Computed values

LC-ωPBE-D3(BJ)/SMD//B3LYP-D4 gives the aqueous cleavage of the Si-O bond of SiH-O at a corner of the cage Si4O6, whose other corners bear H (a cluster model of hydrogen silsesquioxane) by HF2⁻ (microsolvated by 3 extra waters, 1 mol/L etchant, associative route) (remark: this method missed its lab check; no saddle was found, so a constrained structure stands in for it) a free energy of the Si–F bond-forming transition state TS1 relative to the isolated reactants at 25 °C of 34.2 kJ mol⁻¹.